Simulation summary

SiC (space group P63mc), Si on C's site at the Si core of the Frank partial of vacancy type, 4H polytype, Burgers vector 1/4[0001], line along ⟨11-20⟩, fault plane (0001), lowest core structure found, one defect per 12.3 Å of line | r2SCAN (remark: this method missed its lab check in Si; the clean core has a lower form, which was corrected for; the core shifts or is rebuilt, so it depends on the defects' spacing) | binding energy to the dislocation (positive if they attract, Fermi level 0.57 eV above the valence band) 4.07 eV | binding energy to the dislocation (positive if they attract, Fermi level 1.74 eV above the valence band) 4.07 eV
cubic AlAs (space group F-43m, no. 216), substitutional B on the Al site at the As-core 30° Shockley partial, Burgers vector 1/6⟨112⟩, line along ⟨110⟩, glide plane (111), core structure: glide set, with its core atoms paired along the line, one defect per 16.1 Å of line | HSE06 on r2SCAN geometries (remark: the same calculation in r2SCAN missed its lab check in Si) | binding energy to the dislocation (positive if they attract, charge 0) 0.32 eV
cubic InP (space group F-43m, no. 216), Ni substituting for In at the P core of the Lomer edge dislocation, Burgers vector 1/2⟨110⟩, line along ⟨110⟩, glide plane (001), core structure: 5/7 ring, one defect per 16.7 Å of line | r2SCAN (remark: this method missed its lab check in Si; the crystal between the cell's cores is strongly sheared) | binding energy to the dislocation (positive if they attract, charge 0) 0.81 eV
cubic BAs (space group F-43m, no. 216), substitutional Ge on the B site at the As-core 90° Shockley partial, Burgers vector 1/6⟨112⟩, line along ⟨110⟩, glide plane (111), core structure: glide set, with the double-period reconstruction, one defect per 13.5 Å of line | dielectric-dependent r2SCAN hybrid on r2SCAN geometries (remark: the same calculation in r2SCAN missed its lab check in Si; the core shifts or is rebuilt, so it depends on the defects' spacing; includes the potential of a charged line, which depends on the cell) | binding energy to the dislocation (positive if they attract, Fermi level 46% of the way up the gap, charge -1 at the core and +1 in the bulk) 1.62 eV
AlN (space group P63mc), Na on Al's site at the threading screw (c-type) dislocation, Burgers vector [0001], line along [0001], lowest core structure found, one defect per 10.0 Å of line | HSE06 on r2SCAN geometries (remark: the same calculation in r2SCAN missed its lab check in Si) | binding energy to the dislocation (positive if they attract, charge -2) 3.65 eV | binding energy to the dislocation (positive if they attract, charge -1) 4.49 eV
cubic GaAs (space group F-43m, no. 216), substitutional Se on the As site at the As-core 90° Shockley partial, Burgers vector 1/6⟨112⟩, line along ⟨110⟩, glide plane (111), core structure: glide set, with the double-period reconstruction, one defect per 16.0 Å of line | HSE06 on r2SCAN geometries (remark: the same calculation in r2SCAN missed its lab check in Si; includes the potential of a charged line, which depends on the cell) | binding energy to the dislocation (positive if they attract, Fermi level 0.25 eV above the valence band) -0.10 eV | binding energy to the dislocation (positive if they attract, Fermi level 1.11 eV above the valence band) 1.75 eV
cubic Si (space group Fd-3m, no. 227), interstitial gallium atom at a pure-edge Lomer dislocation, Burgers vector 1/2⟨110⟩, line along ⟨110⟩, glide plane (001), core structure: 5/7 ring, one defect per 15.4 Å of line | dielectric-dependent r2SCAN hybrid on r2SCAN geometries (remark: the same calculation in r2SCAN missed its lab check; the crystal between the cell's cores is strongly sheared) | binding energy to the dislocation (positive if they attract, charge +1) 1.40 eV
cubic C (space group Fd-3m, no. 227), H_i at the 90° Shockley partial, Burgers vector 1/6⟨112⟩, line along ⟨110⟩, glide plane (111), core structure: glide set, with the double-period reconstruction, one defect per 10.1 Å of line | r2SCAN (remark: this method missed its lab check in Si) | binding energy to the dislocation (positive if they attract, charge 0) 2.89 eV | binding energy to the dislocation (positive if they attract, charge +1) 2.41 eV | binding energy to the dislocation (positive if they attract, charge -1) 3.40 eV